According to r²SCAN ΔSCF on r²SCAN+rVV10 geometries, an Al atom (in CH4Al; bonded to H and C, and to 2 O of the surface) of reacted AlMe (turned into CH4Al (with H from the slab, on O)) on hydroxylated α-Al2O3(0001) surface with 15.3 bridging OH groups per nm² (surface concentration Γ = 0.73 nm⁻²) (remark: not checked against measurements; other products may be lower) has a core-level Al 2p3/2 binding-energy shift (relative to Al bonded to C in gaseous AlMe) of -3.34 eV, an initial-state part of the Al 2p3/2 shift (relative to Al bonded to C in gaseous AlMe) of -1.87 eV and a final-state (screening) part of the Al 2p3/2 shift (relative to Al bonded to C in gaseous AlMe) of -1.47 eV.